Formula & Symmetry & System & Functional & Remark & Energy of formation [eV/atom] \\
\hline
ZrNiSi$_2$ & Pmn2$_1$ & - & MACE-MPA-0 (machine-learned potential) & - & -0.64 \\
HfSnSe$_4$ & - & freestanding sheet & PET-OMAD-S (machine-learned potential) & - & -0.78 \\
CsKPb$_2$Cl$_6$ & P4/mmm & - & PBEsol & - & -1.49 \\
NbMoIrAg & Pmm2 & - & PBE & doubtful: it includes the strain energy of another functional's geometry & 0.08 \\
Li2VSe2 & I222 & - & r²SCAN & doubtful: it includes the strain energy of another functional's geometry & -1.05 \\
AlB$_4$N$_4$P & R3m & - & LDA & doubtful: it includes the strain energy of another functional's geometry & -1.14 \\
ZrPtS$_4$ & P$\bar{1}$ & - & PBE+D3(BJ) & - & -1.01 \\
MnGeO3 & R3c & - & PBEsol & - & -1.55 \\
MnFe$_7$B$_4$ & Cmm2 & - & PBEsol & - & -0.38 \\
Mo$_5$RuAl$_2$ & P$\bar{4}$m2 & - & SevenNet-0 (machine-learned potential) & - & -0.29 \\
Fe$_7$Si$_4$ & P$\bar{6}$m2 & - & r²SCAN & doubtful & -0.13 \\
Sc$_2$GaAlO$_6$ & R3 & - & LDA & - & -3.35 \\
NaMnAs & P4/nmm & - & PBEsol & - & -0.37 \\
ZrPtPd$_2$Ge$_2$ & P2/m & - & AM05 & doubtful: it includes the strain energy of another functional's geometry & -0.54 \\
Ga$_4$AlPAs$_4$ & I$\bar{4}$m2 & - & PBE+D3 & - & -0.41 \\
Cd2V2O7 & Fd-3m & - & TPSS & doubtful: it includes the strain energy of another functional's geometry & -1.83 \\